Calculated properties

wurtzite ZnO(0001) with a bridging hydroxyl coverage of 5.6 OH/nm², reaction OH* + EtOH → OEt* + H2O (surface group's replacement), 1.08 nm² cell by r²SCAN+rVV10 (remark: the polar slab has an unscreened field; the product isn't quite the equation's) -> ZPE contribution to the overall reaction energy, with reactants and products both at infinite separation -0.08 eV
amorphous Zr2Al2O7, reaction Zr-O + HCl → Zr-Cl + H-O of one molecule with one Zr-O bond, at one 2.17 Å bond picked as typical, with the attacked Zr bonded to 8 O, and the leaving O to 1 Al and 2 Zr at angles of 97° and 112° to the bond by r²SCAN+rVV10 (remark: a learned potential made the glass; other bonds change too; the molecule splits at another bond first; the attacked bond doesn't fully break) -> zero-point vibrational energy correction to the reaction energy (isolated molecule and bare glass as reactants) 0.20 eV
amorphous SrTiO3, reaction Ti-O + HF → Ti-F + H-O of one molecule with one Ti-O bond, at one 1.78 Å bond picked as typical, with the attacked Ti bonded to 4 O, and the leaving O to 1 Ti and 3 Sr at angles of 99°, 108° and 133° to the bond by r²SCAN+rVV10 (remark: a learned potential made the glass; other bonds change too; the molecule splits at another bond first; the attacked bond doesn't fully break) -> zero-point vibrational energy correction to the reaction energy (isolated molecule and bare glass as reactants) 0.08 eV
I/Si(100)-(2×1) with I-Si-Si-I dimers, etch step (*Si)2(*SiI)SiI + F2(g) → (*Si)2SiIF + *SiIF (F2 breaking the Si-Si dimer bond), 1.18 nm² cell by r²SCAN+rVV10 (remark: a ligand bridges two atoms, which the equation doesn't show; includes the strain of a crowded layer) -> change in zero-point energy from the separated reactants to the product 0.06 eV
(0001) facet of LaF₃, ligand transfer F* + MoO2Cl2 → Cl* + MoO2FCl, which hands Cl to a top La atom (originally bonded to 9 F), 1.33 nm² cell by r²SCAN+rVV10 (remark: other bonds change too) -> ZPE(separated products) − ZPE(separated reactants) 0.01 eV
otherwise clean (110)-oriented InSb surface, reaction C2H5* → H* + C2H4(g) (β-hydride elimination; the group's β H atom goes to a surface Sb atom that is three or more bonds from its site) at two bonded surface atoms (In-C2H5 and bare Sb), 1.80 nm² cell by r²SCAN+rVV10 (remark: the initial surface has a lower form) -> ΔE_ZPE of the reaction, with the products at infinite separation -0.18 eV
clean ruthenium (0001) surface, reaction F* + SiMe3* → SiMe3F (ligand's removal by a reducing agent's fragment; following SiMe3F → SiMe3* + F*; the grafted Si is bonded to three Ru of the surface), 1.01 nm² cell by r²SCAN+rVV10 -> ΔE_ZPE of the reaction, with the products at infinite separation 0.05 eV
otherwise clean 2×4-reconstructed GaP(001) with mixed (heteronuclear) dimers, reaction Cl* + H* → HCl(g) (recombinative desorption) at the two atoms of one dimer (Ga-Cl and P-H), 2.36 nm² cell by r²SCAN+rVV10 -> zero-point contribution to the reaction energy, products at infinite separation -0.06 eV